When the nearest metal to an H on metal at an O vacancy holding one H (charge -1; with two electrons trapped on metals) in amorphous In-Ga-Zn-O (In:Ga:Zn = 4:2:3) is calculated with r²SCAN ΔSCF (remark: not checked against measurements; a learned potential made the glass; without the cell's charged background, about 0.2 eV higher per unit of positive charge; some sites may ionize in a larger cell; some sites include a lasting rearrangement of the glass; most sites are probably less stable than at charge +1), the Ga 2p core-level shift (CLS) averaged over 8 Ga sites and referenced to the mean Ga binding energy in the defect-free film is 0.05 eV, the minimum Ga 2p core-level binding-energy shift over 8 Ga sites (relative to the Ga mean in the defect-free film) is -0.55 eV and the Ga 2p core-level shift (CLS) from the mean Ga 2p BE of the defect-free film, maximum across the 8 sites that are Ga is 0.26 eV.
When N2 adsorbed on bare Cu(100) (coverage 0.99 per nm², intact) is calculated with r²SCAN+rVV10, the deformation energy of the surface is 0.05 eV, the E_def(adsorbate) is 0.01 eV, the ΔE_int of the deformed adsorbate and slab is -0.33 eV, the nonlocal correlation contribution to the adsorption energy (dispersion) is -0.13 eV, the adsorption-induced change in zero-point energy is 0.03 eV and the highest-frequency harmonic mode of the adsorbate is 2293 cm^-1.
We ran r²SCAN on HSE06 geometries on yttrium incorporated on the lanthanum sublattice (Y_La) in A-type La2O3 (Q = -1, S = 1/2, point group ~Cs) (remark: the defect's images may have set the spin's place) and found that its spin population summed over all La atoms is 0.48 electrons, its spin population summed over all O atoms is 0.46 electrons and its spin population summed over all Y atoms is 0.06 electrons.
When substitutional Ta on the Al site at the Σ5 (310)[001] symmetric tilt grain boundary in L1₂-ordered Al3Sc (one solute per 1.06 nm² of boundary area) is calculated with DFT-r2SCAN (remark: not checked against measurements), the Rice-Wang change in cleavage work per impurity atom (negative when embrittling), impurity at its minimum-energy site on either cleaved surface is 0.94 eV, the change in work of separation per unit area (solute at its most stable site on either fracture surface) is 0.14 J/m2 and the free-surface segregation energy ΔE_seg^FS in Al3Sc, relative to the solute on a substitutional bulk site, for the most stable site on either fracture surface (negative = segregation favored) is -0.58 eV.